Na2ReO3 (P63/mcm)
functional: r2SCAN+rVV10
heat of formation: -1.86 eV/atom

Cu2BeSnTe4 (I-4)
functional: HSE06
heat of formation: -0.32 eV/atom

CuMg2GaS4 (I-42m)
functional: r²SCAN
heat of formation: -1.16 eV/atom

YIn7Si8O28 (C2)
functional: r2SCANh
heat of formation: -2.66 eV/atom

Ca2Ir3O8 (C2/m)
functional: r²SCAN
heat of formation: -1.63 eV/atom

Sc2GeO5 (C2/c)
functional: r²SCAN
heat of formation: -3.06 eV/atom

CuNb2S4 (P3m1)
functional: r2SCAN+rVV10
heat of formation: -1.11 eV/atom

Co3Ni5 (Cmmm)
functional: r²SCAN
heat of formation: 0.00 eV/atom

iron sesquisulfide (Fe2S3) (Cc)
functional: r2SCAN+rVV10
heat of formation: -0.45 eV/atom

Sr6CdHf(BO3)6 (R-3)
functional: r²SCAN
heat of formation: -3.00 eV/atom

Hf16Ti16C32O (R3m), no spin
functional: r²SCAN
heat of formation: -0.94 eV/atom

In2AsP (P-4m2)
functional: r²SCAN
heat of formation: -0.38 eV/atom

RhBe8Sn3Si4As16 (I-4)
functional: r²SCAN
heat of formation: -0.22 eV/atom

Pd4Cu5Ge (P4/m)
functional: r²SCAN
heat of formation: -0.20 eV/atom

W2Al (I4/mcm)
functional: r²SCAN
heat of formation: 0.18 eV/atom

AlVO3 (R-3)
functional: r2SCAN+U
heat of formation: -2.93 eV/atom

LiMgPdSn-type VFeCoSi
functional: r²SCAN
heat of formation: -0.42 eV/atom

IrGeAs (P21/c)
functional: r²SCAN
heat of formation: -0.41 eV/atom

La3AgGeS7 (P63)
functional: HSE06
heat of formation: -1.71 eV/atom

BaErAl3SiO3N4 (P63mc)
functional: r2SCAN+rVV10
heat of formation: -2.41 eV/atom

strontium digallide (SrGa2) (P6/mmm)
functional: r2SCAN+rVV10
heat of formation: -0.60 eV/atom

K3Au3Sb2 (R-3m)
functional: r²SCAN
heat of formation: -0.55 eV/atom

Pt3Zn2 (P-3m1)
functional: r²SCAN
heat of formation: -0.38 eV/atom

Sr2GaSi (Amm2)
functional: r²SCAN
heat of formation: -0.54 eV/atom